DFT results

| Compound | Case | Functional | Remark | Result |
|---|---|---|---|---|
| polar orthorhombic ZrO2 (space group Pca2_1) with 3.12% of the cations replaced by Al and 3.12% by Ta | mechanically free, single Zr30AlTaO64 SQS, monodomain, long axis as 1, polarization as 3, sign of P taken from the fluorite reference | DFT (LDA) | not checked against measurements | piezoelectric stress coefficient e33 -1.85 C/m2; piezoelectric stress coefficient e31 -1.51 C/m2; piezoelectric stress coefficient e32 -1.83 C/m2; piezoelectric stress coefficient e15 -0.23 C/m2; piezoelectric stress coefficient e24 0.83 C/m2 |
| brookite-type TiO2 in which germanium replaces 3 of the titanium atoms in 8 formula units | 1 SQS cell, stress = 0 | HSE06 on r2SCAN+rVV10 geometries | the same calculation in r2SCAN+rVV10 missed its lab check; these methods wrongly put other TiO2 phases below rutile; the brookite cell's phonons weren't tested | E_rel (rutile reference) 11.3 meV per formula unit |